First-principles data

formula; symmetry; system; theory; result
VCoNi2; I-4m2; -; DFT (r2SCAN); "L* value 85; CIELAB a* 1; color parameter b* -5; chroma in the CIE L*a*b* colour space 5"
MgSbO2Br; P21/m; -; r2SCAN+rVV10; "DOS effective mass md* of the conduction band 2.7 m_0; effective density of states at the conduction band edge at 300 K 1.1e+20 per cm³; gap to the next-higher conduction band 0.30 eV; hole effective mass mh* 0.87 m_0; valence band DOS mass 1.2 m_0; effective DOS Nv (T = 300 K) 3.2e+19 per cm³"
RhAs; Pnma; -; DFT (r2SCAN); "L* value 77; CIELAB a* 0.00; color parameter b* 3; chroma in the CIE L*a*b* colour space 3"
D88 Zr5Si3; -; -; DFT (r2SCAN); B0 133 GPa
CaCu2Si; R3m; -; DFT (r2SCAN); "EFG tensor eigenvalue Vzz for Ca -2.55 ×10²¹ V/m²; electric field gradient asymmetry η at the calcium nucleus 0.00; abs(CQ) for Ca 2.51 MHz; highest Ca NQR frequency 0.539 MHz; EFG tensor eigenvalue Vzz for Si 1.31 ×10²¹ V/m²; electric field gradient asymmetry η at the silicon nucleus 0.00"
CaIrPdGa2; P4/nmm; Ir-193 Mossbauer data; DFT (r2SCAN); isomer shift at Ir nuclei with respect to a metallic Ir absorber 1.14 mm/s
ScHf2Rh4Zn; R-3m; -; DFT (r2SCAN); formation energy from the elements -0.94 eV/atom
LiSc2SbO6; R3; -; r2SCAN shifted to the HSE06 gap; "refractive index at 589 nm (E ⊥ c) 1.96; index of refraction along c at a wavelength of 589 nm 1.92"
LaCu2Al4Si; P4/nmm; -; DFT (r2SCAN); "interband contribution to ε2 at 0.5 eV 48; interband contribution to ε2 at 0.75 eV 36; interband contribution to ε2 at 1 eV 33; interband contribution to ε2 at 1.25 eV 24; interband contribution to ε2 at 1.5 eV 23; interband contribution to ε2 at 2 eV 19"
YTi2Si2; I4/mmm; -; DFT (r2SCAN); formation energy from the elements -0.77 eV/atom
KCuCl2F; I4/mcm; -; DFT (r2SCAN); separation of the two highest valence bands in the VBM spin channel 0.47 eV
Tl2PbP2O7; R32; -; DFT (r2SCAN); "DOS effective mass md* of the conduction band 3.0 m_0; effective density of states at the conduction band edge at 300 K 1.3e+20 per cm³; gap to the next-higher conduction band 1.10 eV; hole effective mass mh* 0.69 m_0; valence band DOS mass 0.68 m_0; effective DOS Nv (T = 300 K) 1.4e+19 per cm³"